First-principles data

Formula & Space group & System & Theory & Formation energy [eV/atom] & experiment \\
\hline
Hf$_5$N$_4$ & P$\bar{3}$m1, #164 & without spin polarization & DFT (r2SCAN) & -1.73 & - \\
HfSe$_2$Br$_2$ & C2/m, #12 & - & HSE06+D3 & -1.22 & - \\
Zn$_{15}$Ge$_{17}$O$_{48}$ & R3, #146 & without spin polarization & r²SCANh & -1.74 & - \\
diamond-cubic germanium & - & - & HSEsol & 0.00 & - \\
NiV9O15 & P-1 & - & r²SCAN+rVV10 & -2.59 & - \\
LiCu$_6$Au$_{12}$ & R$\bar{3}$, #148 & - & DFT (r2SCAN) & -0.09 & - \\
ScWN$_3$ & C2/c, #15 & - & DFT (r2SCAN) & -1.14 & - \\
Ni$_2$V$_4$O$_9$ & P$\bar{3}$c1, #165 & - & DFT (r2SCAN) & -2.26 & - \\
PrHf$_2$F$_{11}$ & Ibam, #72 & - & DFT (r2SCAN) & -4.21 & - \\
Rb$_2$PtC$_2$ & P$\bar{3}$m1, #164 & - & DFT (r2SCAN) & -0.16 & - \\
C$_4$O$_2$N$_{10}$ & P2$_1$2$_1$2$_1$, #19 & - & r²SCAN+rVV10 & 0.53 & - \\
Ac$_2$InTe & P4/mmm, #123 & without spin polarization & DFT (r2SCAN) & -1.13 & - \\
ordered Mg$_{0.5}$Cd$_{0.5}$SiAs$_2$ & I$\bar{4}$, #82 & - & r²SCAN+rVV10 & -0.30 & - \\
NdCoB$_5$O$_{10}$ & P2$_1$/c, #14 & - & r²SCAN+U & -2.76 & - \\
Rb$_{24}$CaCd$_7$I$_{40}$ & I$\bar{4}$m2, #119 & - & HSEsol & -1.36 & - \\
Bi$_4$SnTe$_7$ & P$\bar{3}$m1, #164 & - & optB86b-vdW & -0.24 & formation enthalpy = -255.8 kJ/mol (298 K, EMF) \\
ZrFeP & Pnma & - & DFT (PBEsol) & -1.19 & - \\
LiBa2Fe2N3 & C2/c & - & DFT (r2SCAN) & -0.66 & - \\
Sc$_{11}$Ga$_{20}$TcO$_{48}$ & P1, #1 & - & DFT (r2SCAN) & -2.60 & - \\
NbPdSi & Pnma, #62 & - & DFT (LDA) & -0.77 & - \\
W$_4$Cr$_5$ & I4/mmm, #139 & - & DFT (r2SCAN) & 0.16 & - \\
ScMgIn & P$\bar{6}$2m, #189 & - & DFT (r2SCAN) & -0.37 & - \\
Ba$_{16}$Hf$_3$Ti$_{12}$GeO$_{48}$ & I4mm, #107 & - & hybrid DFT (HSE06) & -3.20 & - \\
YTiPt$_6$ & P4/mmm, #123 & - & DFT (r2SCAN) & -1.00 & - \\